First-principles data

According to HSE06, a S-on-N substitution in ordered Ga0.125Al0.875N (Cm, monoclinic) (alloy with ordered site occupancy, 4b crystallographic site with 4 adjacent aluminum atoms, 1.89 Å away on average) has a shortest S–Al separation, defect charge +1 of 2.21 Å, a S dopant offset from the lattice site at q = +1 of 0.05 Å, a shortest S–Al separation, defect charge 0 of 2.22 Å and a S dopant offset from the lattice site at q = 0 of 0.10 Å.
According to ωB97M-V//ωB97X-D3(BJ), gaseous Te2 (name: ditellurium) has an electron affinity (adiabatic) of 2.23 eV.
At the transition-state theory on r2SCAN+rVV10 level, the reaction Si-H* + MoOF4 → Si-(MoOF4·H)* on Si(100)-(2×1), with one H on each dimer atom (1.18 nm² cell, gas at 10 Pa) (remark: this method missed its lab check on sticking probabilities; an electron probably moves on adsorption; with estimated vibrations) shows a log₁₀ of the Arrhenius prefactor for the surface reaction starting from the adsorbed state, in s⁻¹, at 250 °C of 12.6 and a log10 of the first-order rate constant for reaction of the adsorbed species, in s⁻¹, at 250 °C of 2.4.
At the detailed balance with unit sticking on RPBE//rev-vdW-DF2 level, MoO2Cl2 adsorbed on Si-terminated tetragonal MoSi2(112) (remark: the same calculation in rev-vdW-DF2 missed its lab check on binding energies; some starts fell apart, so it may be short-lived) shows a desorption rate constant at 200 °C, log10(k/s⁻¹) of 4.1, a desorption rate constant at 300 °C, log10(k/s⁻¹) of 6.5 and a desorption rate constant at 400 °C, log10(k/s⁻¹) of 8.2.
At the r2SCAN level, a Zn atom (bonded to 4 O; 2.55 Å from the defect) at interstitial H (charge -1; as a hydroxyl; nearest metals Ga at 2.4 Å, Zn at 2.5 Å, In at 3.1 Å, Ga at 3.4 Å and Zn at 3.7 Å) in amorphous In-Ga-Zn oxide (In:Ga:Zn = 1:3:2) (remark: such values missed their lab check; a learned potential made the glass; it may ionize in a larger cell; metals trap two of the electrons, and in HSE06 such forms are almost never as stable as charge +1) shows a ⁶⁷Zn NMR quadrupolar coupling parameter C_Q of 16.6 MHz and an EFG asymmetry parameter η of 0.43.
At the transition-state theory on r2SCAN-D4//PBE0-D3(BJ) level, the gas-phase reaction ZnH(NEtMe) → ZnH2 + MeN=CHMe (remark: not checked against measurements) shows a log10 of the high-pressure-limit rate constant in s⁻¹ at 200 °C of -3.4, a log10 of the high-pressure-limit rate constant in s⁻¹ at 300 °C of -0.4 and a log10 of the high-pressure-limit rate constant in s⁻¹ at 400 °C of 1.7.
At the ωB97M-V//ωB97X-D3(BJ) level, the gas-phase dissociation AlH(OMe)⁻ → Al(OMe) + H⁻ (remark: not checked against measurements) shows an energy of dissociation at 0 K of 1.73 eV.
According to PBEsol on r2SCAN geometries, densified a-SiO2 with one extra Zn atom (total charge +1, E_F halfway between the band edges, sample mean over cells with the metal at each cell's lowest-energy site) (remark: not checked against measurements; the glass is a bond-switching model) has a solution energy with respect to elemental bulk Zn of 2.29 eV and a solution energy relative to a free Zn atom of 0.71 eV.
At the rev-vdW-DF2 level, BN(CH3)2 on Mo(110) shows a shortest B–Mo bond length between adsorbate and surface of 2.12 Å, a shortest N–Mo bond length between adsorbate and surface of 2.43 Å, an intra-adsorbate B–N bond length of 1.45 Å and an intra-adsorbate N–C bond length of 1.48 Å.
According to optB88-vdW//rev-vdW-DF2, Al-terminated Al3Ti(110) slab carrying adsorbed Ti(CH3C(CH3)O) (remark: the same calculation in rev-vdW-DF2 missed its lab check) has a ΔE_form (ref. Ti(s), CH4(g), H2O(g), H2(g)) of 1.28 eV.
According to r2SCAN+rVV10, the reaction Zr(acac)3* + F* + Hacac(g) → Zr(acac)4* + HF(g) at a top Zr atom (originally bonded to 6 F) on β-ZrF4(-111) (1.80 nm² cell) (remark: not checked against measurements; a state may be metastable) has a ΔE_rxn for the ligand-uptake step of 0.46 eV.
At the CCSD(T) with measured sublimation enthalpies level, the reaction RuOF4(g) + 1/2 chd(g) → Ru(s) + 1/3 C6H6(g) + CF2O(g) + 2 HF(g) (chd: 1,3-cyclohexadiene) shows an enthalpy of reaction at 298 K of -4.82 eV.
According to r2SCAN+rVV10, tetragonal (P42/nmc) ZrO2 with uncompensated vacancies on 3.12% of the O sites (stress-free, Zr32O62 cell) (remark: not checked against measurements) has an ε_∞ (mean) of 5.58.
At the r2SCAN level, the S–N complex (S_Ge–N_Ge) in germanium (Ge) (at the measured lattice, charge +1, C3v symmetry, local vibrational mode: the only one, 2-fold degenerate) shows a harmonic wavenumber shift Δν for ¹⁵N-for-¹⁴N substitution at the defect's nitrogen atom of -17.9 cm^-1.
According to r2SCAN+rVV10, zinc blende GaN co-doped with 12.5% Zn and 12.5% Si on the cation sites (0 GPa, Ga36Zn6Si6N48 quasirandom supercell, single configuration) has an effective coordination number of N of 3.8 and a mean N bond length of 1.912 Å.
At the ωB97X-D3(BJ) level, gaseous TiHF (name: fluorohydridotitanium) shows an E_ZPE of 0.165 eV.